Task: estimate the PBEsol result for iridium cluster containing 6 atoms, supported on molybdenum(110) (minimum-energy configuration found, non-reacted with the surface) (remark: the same calculation in r2SCAN+rVV10 missed its lab check).
Answer: energy gain per atom on clustering of isolated adatoms (positive if clustering is favourable) 0.30 eV, energy cost of splitting off one atom as an isolated adatom 0.37 eV, formation energy per atom relative to the bulk metal -0.06 eV, binding energy per atom relative to free atoms (positive = bound) 8.43 eV, energy required to break up into separate 4- and 2-atom clusters on the surface 0.72 eV and energy required to break up into separate 3- and 3-atom clusters on the surface 0.77 eV

Task: estimate the HSE06+rVV10 on r2SCAN+rVV10 geometries result for single Fe atom on freestanding pristine monolayer MoTe2 in the 1H phase (adatom at its adsorption site, supercell with 63 sheet atoms).
Answer: ε_HOMO relative to E_vac on the atom's side -4.18 eV and lowest unoccupied eigenvalue aligned to the electrostatic vacuum potential on the atom's side -3.60 eV

Task: estimate the HSE06 ΔSCF on r2SCAN+rVV10 geometries result for a C atom (in C5H8O2; bonded to O and 3 C; C-O 1.40 Å, C-C 1.50 to 1.52 Å) of reacted acetylacetone (enol) (turned into C6H11O2 (with CH3 from the slab, on Si)) on non-crystalline SiO2 carrying 4.1 Si-CH3 terminations per nm² of surface (at a coverage of 0.69/nm²) (remark: its lab check passed, but had no case like this; one small patch, and a learned potential made the glass; other products may be lower).
Answer: carbon 1s ionisation energy referred to the adsorbate-free surface's vacuum level after calibration against a single measured line 291.13 eV

Task: estimate the RPBE ΔSCF on r2SCAN+rVV10 geometries result for a C atom (bonded to H, 2 C and Co; one of 5 alike) of intact adsorbed CoCp(CO)2 on clean Ru(0001) (at a coverage of 0.99/nm²) (remark: not checked against measurements; at best metastable, as a reacted form is lower).
Answer: core-level C 1s binding-energy shift (relative to C bonded to H, 2 C and Co in gaseous CoCp(CO)2, after adding the adsorbate-free surface's work function) -1.63 eV

Task: estimate the one-shot HSE06 on r2SCAN+rVV10 orbitals and geometries result for a free-standing (100) slab of monoclinic (P21/c) Hf0.5Zr0.5O2 with 6 cation layers (Hf and Zr planes interleaved one by one, +1.5% applied biaxial strain, both faces bare) (remark: not checked against measurements).
Answer: surface formation energy (mean of both faces, relative to the equally strained crystal) 1.66 J/m², energy relative to the unstrained bulk monoclinic (P21/c) phase 509.1 meV per cation and ΔE_bulk of the parent crystal at the same strain vs. the strain-free m-phase (P21/c) 20.0 meV per cation

Q: What does transition-state theory on r2SCAN+rVV10 give for a Cu self-adatom on Cu(111) with 25 at.% Pb in the outermost layer (remark: not checked against measurements; the added element's arrangement is assumed; the prefactor is assumed, and may be tenfold off)?
A: The exchange rate per path with a surface atom at 25 °C is 0.00022 s⁻¹, the exchange rate per path with a surface atom at 100 °C is 0.37 s⁻¹, the exchange rate per path with a surface atom at 250 °C is 1800 s⁻¹ and the exchange rate per path with a surface atom at 400 °C is 190000 s⁻¹.

Task: estimate the transition-state theory on rev-vdW-DF2//r2SCAN+rVV10 result for the reaction Si2H6(g) → SiH3* + SiH3* (dissociative adsorption; the two halves go to facing atoms of two dimer rows) at whichever two nearby dimer atoms give the lowest path (bare Si and bare Si) on clean Si(001)-(2×1) under +3.0% biaxial strain (2.51 nm² surface cell) (remark: r2SCAN+rVV10 missed its lab check on barriers; a bare dimer is flat rather than buckled in some state; a barrierless path may exist; a spin crossing wasn't calculated; on this stretched face a flat dimer may be lower).
Answer: log10[k(800 °C)/s⁻¹], starting from the adsorbed state 10.1 and log10[k(1000 °C)/s⁻¹], starting from the adsorbed state 10.5

Task: estimate the HSE06 on r2SCAN geometries result for an In atom (neighbours O at 2.07, 2.14, 2.28 and 2.29 Å; nearest metal In at 2.98 Å; 1.96 Å from the defect) with the most spin in its sphere at an O vacancy (charge +1; the missing O was bonded to 3 In and 1 Ga; nearest metals In at 2.0 Å, In at 2.2 Å, In at 2.3 Å, Ga at 2.9 Å and Zn at 3.2 Å) in In-Ga-Zn oxide (amorphous, 3:1:2 metal atomic ratio) (remark: a learned potential made the glass; this form is never the stable one in HSE06).
Answer: site-projected s spin magnetisation (PAW sphere) 0.097 electrons, l = 1 projected spin population in the atom's PAW augmentation sphere 0.063 electrons and net spin of d character in the atom's projector augmented-wave sphere 0.006 electrons